Q: What does HISS give for fluorine substituting for oxygen in amorphous gallium zinc oxide with Ga:Zn = 1:2 (site: O, original coordination: 4 Zn (1.95, 1.97, 2.00, 2.02 Å)) (remark: a learned potential made the glass; not checked against measurements; one site in one model; includes a lasting rearrangement of the glass)?
A: The ΔE_rxn of O vacancy filling (½F2 reference, charge 0 → +1, EF = EC, negative when favored) is -5.24 eV and the ΔE_rxn of O vacancy filling (½F2 reference, charge +2 → +1, EF = EC, negative when favored) is -6.47 eV.